First-principles data

crystal & space group & functional & spin splitting ΔEVB [meV] & linear-in-k valence-band spin-splitting parameter [eV Å] & energy separation of the spin-split conduction bands [meV] & spin-splitting coefficient α for conduction electrons [eV Å] \\
\hline
Ag2HgGeSe3S & Cm & r2SCAN + spin-orbit coupling & 5 & 0.61 & 6 & 0.53 \\
Rb3Tl3CaBr8 & R-3m, no. 166 & r2SCAN + spin-orbit coupling & 0.00 & 0.00 & 0.00 & 0.00 \\